r²SCAN with spin–orbit coupling run on orthorhombic palladium disulfide in Pbca, orthorhombic (remark: The undoped crystal's own electrons and holes change the coefficient by 10 μV/K or more up to 10¹⁹ per cm³ at 300 K, up to 10²⁰ at 600 K and up to 10²⁰ at 900 K, and the second set's often at heavier doping and lower temperature too. Those values, of which some even have their sign reversed, hang on the gap, and on giving electrons and holes the same relaxation time. r2SCAN usually makes a gap too narrow. HSE06 gives these bands a gap of 0.86 eV) finished: intrinsic Saa(300 K) = -214 μV/K, intrinsic Saa(600 K) = -172 μV/K, intrinsic Saa(900 K) = -149 μV/K, Seebeck coefficient along b at zero doping and T = 300 K = -244 μV/K, Seebeck coefficient along b at zero doping and T = 600 K = -200 μV/K, Seebeck coefficient along b at zero doping and T = 900 K = -171 μV/K
HSE06 with spin–orbit coupling run on monoclinic Au3SnP7 in P21/m, monoclinic finished: S (undoped, highest-σ direction, 300 K) = 229 μV/K, S (undoped, highest-σ direction, 600 K) = 173 μV/K, S (undoped, highest-σ direction, 900 K) = 150 μV/K, intrinsic S at T = 300 K along the principal axis with the second-largest σ = -762 μV/K, intrinsic S at T = 600 K along the principal axis with the second-largest σ = -482 μV/K, intrinsic S at T = 900 K along the principal axis with the second-largest σ = -368 μV/K